First-principles data

At the PBEsol level, the (1 0 1) surface plane of Mn2B (space group No. 140) (film 7.9 angstroms in thickness) (remark: doubtful) shows a nearest-neighbor distance averaged over all atoms of 2.064 Å, a slab thickness between the outermost nuclei of 6.966 Å and a separation of the closest pair of atoms of 1.945 Å.
At the r2SCAN+D4 level, the (0 1 0) surface plane of InGa3N3As (space group No. 8) (film 3.5 angstroms in thickness) shows an electron affinity of 3.29 eV.
At the N12 level, Ir4P5N3 (space group No. 1) shows a cell volume per atom of 12.6 Å3/atom.
According to r2SCAN, the (1 1 0) surface plane of Ba2Al (space group No. 12) (film 8.8 angstroms in thickness) has a nearest-neighbor distance averaged over all atoms of 3.209 Å, a slab thickness between the outermost nuclei of 5.835 Å and a separation of the closest pair of atoms of 2.665 Å.